Y6MgFe2(100) surface [Immm, #71] | DFT (r2SCAN) | work function 2.94 eV
Cu24Ta7NbSe32 [P-43m, #215] | r2SCANh | calculated band gap 2.34 eV
CdAlBiTe [R3m], neutral Te vacancy, Te-rich | r2SCAN+rVV10 | formation energy 2.70 eV
Pt5ZnAl2 [Cmmm, #65] | DFT (r2SCAN) | calculated band gap 0.00 eV
MnCoAl2 [I4/mmm, #139], elements: metals | DFT (r2SCAN) | energy of the cheapest swap of two unlike atoms 0.01 eV
Mg7Pt2Au2 [Imm2, #44] | DFT (r2SCAN) | formation energy -0.64 eV per atom
NbIr [Pmma], (102) surface | DFT (r2SCAN) | surface energy 2.57 J/m²
Cr5N6 [P63/mcm], interstitial Ga | DFT (r2SCAN) (remark: with one Cr atom pushed out of its site) | volume that one added Ga atom takes up 13.9 Å³